Computed values

| formula | case | theory | remark | binding energy (positive if bound) relative to a free F atom (Fermi level at mid-gap of amorphous InGaZnO4) [eV] | binding energy (positive if bound) relative to a free F atom (Fermi level at the CBM of amorphous InGaZnO4) [eV] |
|---|---|---|---|---|---|
| substitutional Al on the Ga site plus added F near the a-SiO2/a-InGaZnO4 heterointerface (interface model 2) | 6.4 Å into the amorphous InGaZnO4 from interface 1 | r2SCAN | one site in one model; the passivant doesn't stay bonded at the defect; not checked against measurements | 2.80 | 3.55 |